Calculated properties

| Compound | Space group | Theory | Solar absorptivity of a planar surface [%] | −Re(ε)/Im(ε) at a wavelength of 633 nm | R(633 nm) [%] | Luminous transmittance in daylight (10 nm film) [%] | Polarization contrast in reflectance at 633 nm [points] | Principal plasma energy ratio ħω_p,mid/ħω_p,max |
|---|---|---|---|---|---|---|---|---|
| MgIrBi | No. 216 | r2SCAN meta-GGA | 41 | 0.22 | 54 | 32 | 0 | 1 |